Computed values

In-Ga-O in the amorphous phase (In:Ga at. ratio 1:5), Ga atom (bonded to 4 O; 2.98 Å from the defect) at an O vacancy with two H 4.0 and 5.8 Å away (charge +2; as one H on metal and a hydroxyl; the missing O was bonded to 3 Ga; the metals nearest to the vacant site are Ga at 2.1 Å, Ga at 2.2 Å, Ga at 2.6 Å, Ga at 2.8 Å and Ga at 3.0 Å)
functional: r²SCAN
remark: such values missed their lab check; a learned potential made the glass; includes a lasting rearrangement of the glass; the sign means little, as η is near 1
NQCC C_Q for Ga-71: -18.9 MHz
asymmetry parameter η of the electric field gradient tensor: 0.94

4H-carborundum, Be$_\text{Si}$–B$_\text{C}$ complex, 4H polytype, charge -1, on the C site with 4 Si at 1.89 Å and the Si site with 4 C at 1.89 to 1.90 Å, atom: Be with 3 C at 1.80 Å, part of the defect
functional: r²SCAN ΔSCF
remark: such values missed their lab check, which had only other elements; functionals differ on Be's initial-state shifts
Be 1s BE shift due to initial-state effects, relative to the Be-on-Si defect at q = -2: 0.84 eV
final-state contribution to the Be 1s core-level shift relative to Be on the Si site in charge state -2: 0.22 eV

amorphous In-Ga oxide (In:Ga = 3:1), O atom (neighbours In at 2.12 Å (which has 5 O), In at 2.21 Å (5 O), In at 2.21 Å (6 O), In at 2.23 Å (6 O); 2.67 Å from the defect) at an O vacancy (charge 0; the missing O was bonded to 4 In; nearest metals In at 1.8 Å, In at 2.0 Å, In at 2.4 Å, In at 2.6 Å and In at 3.3 Å)
functional: LAK on r²SCAN geometries
remark: such values missed their lab check; a learned potential made the glass; it may ionize in a larger cell; the sign means little, as η is near 1
¹⁷O quadrupolar coupling constant C_Q: 1.18 MHz
asymmetry parameter η of the electric field gradient tensor: 0.85

splitting of surface-bound O$_{3}$ into surface-bound O$_{2}$ and O on the iridium (111) surface already carrying 1.2 ethylcyclopentadienyl ligands per square nanometer, surface cell area 1.61 nm²
functional: optB88-vdW//rev-vdW-DF2
remark: not checked against measurements; an adsorbed state may be short-lived; it may split as it lands
reaction energy with each species adsorbed separately: -2.04 eV